DFT results

free-standing cubic (P-43m) HfO2(111) slab with 5 cation layers, NH substituted for O on both faces, 2 per face per 44 Å² cell by r2SCAN+rVV10 (remark: not checked against measurements; the film left that phase as it relaxed, and what it became depends on the search; sensitive to the arrangement of H) → mean bond length of NH bound to 2 cations (at the face with the lower vacuum level) 2.14 Å, mean Bader charge of NH bound to 2 cations (at the face with the lower vacuum level) -1.22 e, mean bond length of NH bound to 3 cations (at the face with the lower vacuum level) 2.27 Å, mean Bader charge of NH bound to 3 cations (at the face with the lower vacuum level) -1.24 e, mean bond length of O bound to 3 cations (at the face with the lower vacuum level) 2.14 Å, mean Bader charge of O bound to 3 cations (at the face with the lower vacuum level) -1.35 e